1. Ru3Ta (Pm-3m): r²SCAN E_form -0.20 eV/atom
2. Co4IrTa (F-43m): HSE (remark: doubtful) E_form -0.27 eV/atom
3. ZnMg4Te5 (R-3m): PET-OMat-S (machine-learned potential) E_form -0.67 eV/atom
4. MnHfC (P-62m): HSE (remark: doubtful: it includes the strain energy of another functional's geometry) E_form 0.10 eV/atom
5. SnTi2Ca2O8 (C2/m): GGA-PBEsol E_form -2.87 eV/atom
6. CsNa2Cl3 (P-3m1): LDA E_form -2.00 eV/atom
7. TaFeNi2 (P4/mmm): OFR2 E_form -0.22 eV/atom
8. Pb2MgZnS4 (Pmm2): r²SCAN E_form -0.85 eV/atom